Computed values

compound & case & functional & remark & Mg 2p3/2 chemical shift referenced to the substrate's own Mg 2p3/2 line [eV] \\
\hline
hydroxylated MgO(111), with 13.1 bridging OH per nm² & surface Mg atom (bonded to 5 O, and to F of the adsorbate; 1.1 Å below the adsorbate-free surface's top heavy atom; one of 3 alike) beside reacted CF2 (split into CHFO (with OH from the slab, with no bond to the surface) and F (on Mg)), coverage 1.09 per nm² & HSE06 ΔSCF on r²SCAN+rVV10 geometries & its lab check passed, but had no case like this; other products may be lower & 0.40 \\